DFT results

crystal  symmetry  case  method  remark  result
AlB2-type YB2  P6/mmm  antimony at the yttrium position (Sb_{Y}), 1 in 18  PBEsol  -  DOS near EF (about ±0.4 eV) 0.306 states/eV per atom
trigonal BaIrPtO6  P312  -  optB86b-vdW  -  DOS near EF (about ±0.4 eV) 0.507 states/eV per atom; spin polarisation of the electronic states near the Fermi level -4.62 %; largest atomic spin magnetic moment 1.143 μB
Cs2NaVCl6  Fm-3m  Te substituting for Cl, 8.33% Te  HSE03  -  DOS near EF (about ±0.4 eV) 0.006 states/eV per atom; net spin magnetic moment per cell 3 μB; largest atomic spin magnetic moment 1.851 μB
hexagonal SnTe2  P6_3mc  bismuth at the tin position (Bi_{Sn}), 1 in 8  HSE06+D3(BJ)  -  DOS near EF (about ±0.4 eV) 0.369 states/eV per atom
BaPd2Al3  P6/mmm  Ni substituting for Pd, 1 in 12  SCAN+rVV10  -  DOS near EF (about ±0.4 eV) 0.615 states/eV per atom
trigonal Ge3Si2C  P3m1  -  LDA  doubtful: the average over energy may be far from the value at the Fermi level itself, and can even change the other way  DOS near EF (about ±0.4 eV) 0.156 states/eV per atom
Ge5Si3C6  Cm  Bi substituting for Ge (site 4 of 5), 1 in 15  GFN1-xTB (tight binding)  -  DOS near EF (about ±0.4 eV) 0.146 states/eV per atom
trigonal Hf2CoCu3Al2  P3m1  neutral interstitial aluminum (Al_{i}), 32-atom cell  r2SCAN+rVV10  -  DOS near EF (about ±0.4 eV) 0.396 states/eV per atom